DFT results

tetragonal Mg3ZrIr4 (space group P4/mmm, no. 123), V(Mg)⁰ center (site 1 of 3), supercell size: 32 atoms
functional: HSE06
density of states within about 0.4 eV of the Fermi energy: 0.336 states/eV per atom

rhombohedral Y5Zr3N8 (space group R-3m, no. 166), V(N)⁰ center (next to 4 Y and 2 Zr), supercell size: 32 atoms
functional: r2SCAN
density of states within about 0.4 eV of the Fermi energy: 0.234 states/eV per atom